- orthorhombic ordered WGe₀.₅Si₀.₅O₄ (Pmmm, No. 47), +2.25% shear strain between [001] and [100]: DFT-PBE density of states within about 0.4 eV of the Fermi level 0.327 states/eV per atom, energy relative to the unstrained cell 2.218 meV/atom, shear stress 3.036 GPa
- CsPbClI2 (Pmmm), at 2 GPa: DFT-PBE lattice constant a 4.443 Å, lattice constant b 5.534 Å, lattice constant c 8.336 Å, density 5.099 g/cm³, mean distance to the nearest neighbour 3.192 Å, shortest distance from Pb to its first shell of neighbours 2.767 Å
- LuNaSSe (I41md), +0.5% uniaxial strain along [110]: PBE+rVV10L hole mass (harmonic mean over directions) 0.514 m_e
- tetragonal Ni₄PdCo₂Fe (P-4m2, No. 115): LDA (VWN) net magnetic moment 1.09 μB per atom
- cubic LiCd₂Ge (F-43m, No. 216), at 3 GPa: r2SCAN+D3(BJ) volume 18.0 Å³ per atom
- K2Na2OI2 (I4/mmm), +1.8% shear strain between [100] and [001]: DFT-PBEsol energy relative to the unstrained cell 0.155 meV/atom, shear stress 0.093 GPa
- PbI2, sheet: DFT-r2SCAN electron affinity 3.75 eV
- monoclinic VSeO₄ (P2₁/c, No. 14), spins alternating (010) planes: PBE0 computed smallest direct gap 4.237 eV, largest spin moment on one atom 1.038 μB
- monoclinic GeSi₁₃ (Cm, No. 8), -4.5% biaxial strain in the (001) plane, other dimensions held: Tersoff (force field) energy relative to the unstrained cell 63.70 meV/atom, mean in-plane stress, positive in tension -12.30 GPa
- Au₂ZnSiS₄, two-dimensional (2D) nanosheet: DFT-PBE electron affinity 3.59 eV
- monoclinic ordered Hf₀.₄Ti₀.₆N (C2/m, No. 12), +2% biaxial strain in the (001) plane, other dimensions held: DFT-PBEsol density of states within about 0.2 eV of the Fermi level 0.415 states/eV per atom, energy relative to the unstrained cell 16.42 meV/atom, mean in-plane stress, positive in tension 12.51 GPa
- hexagonal ordered W₀.₂₅Mo₀.₇₅S₁.₅Se₀.₅ (P-6m2, No. 187), +0.75% uniaxial strain along [11-20]: GFN1-xTB (tight binding) mean electron effective mass 0.81 electron masses
- trigonal AlGa₃In₂Sb₆ (P3m1, No. 156), +4.5% shear strain between [1-100] and [11-20]: DFT-PBE energy relative to the unstrained cell 4.949 meV/atom, shear stress 1.144 GPa
- hcp Y (P6₃/mmc, No. 194), -1.2% biaxial strain in the (0001) plane: PET-OMat-S (machine-learned potential) (remark: without LO-TO splitting) highest zone-center phonon frequency 134 cm⁻¹
- Ta3NbC4 (Pm-3m): DFT-PBE volume 11.2 Å³ per atom
- tetragonal ordered NaMnP₀.₅As₀.₅ (P4mm, No. 99), no spin: revPBE (remark: doubtful: it includes the strain energy of another functional's geometry) energy relative to the ferromagnetic start 207.2 meV per Mn atom